DFT results

Y₄AuGaO (Cmcm, orthorhombic) was studied in DFT (r2SCAN), where its volume-normalized absorption cross section of a small nanosphere in water (400–700 nm) equals 20 μm²/μm³ and its volume-normalized absorption cross section of a small nanosphere in water (700–1350 nm) equals 4.4 μm²/μm³. Within DFT (r2SCAN), Nd2Zn3Ge6 (Cmcm) is found to have a volume-normalized absorption cross section of a small nanosphere in water (400–700 nm) of 9.0 μm²/μm³ and a volume-normalized absorption cross section of a small nanosphere in water (700–1350 nm) of 3.5 μm²/μm³. Ti₂RhGa₂ (P4/mbm, tetragonal) was studied in DFT (r2SCAN), where its volume-normalized absorption cross section of a small nanosphere in water (400–700 nm) equals 12 μm²/μm³ and its volume-normalized absorption cross section of a small nanosphere in water (700–1350 nm) equals 4.8 μm²/μm³. YZr₇ (Fm3̄m, cubic) was studied in DFT (r2SCAN), where its volume-normalized absorption cross section of a small nanosphere in water (400–700 nm) equals 16 μm²/μm³ and its volume-normalized absorption cross section of a small nanosphere in water (700–1350 nm) equals 4.8 μm²/μm³.